An F atom (bonded to Al of the surface; 2.2 Å above the adsorbate-free surface's top heavy atom) of reacted WF6 (split into F4W (on Al and O) and 2 × F (on Al)) on clean (0001) face of Al₂O₃ in the alpha phase (θ = 0.73 nm⁻²) was studied in PBEsol ΔSCF on r2SCAN+rVV10 geometries (remark: not checked against measurements; other products may be lower), where its core-level F 1s binding-energy shift (relative to F bonded to W in gaseous WF6) equals -4.33 eV.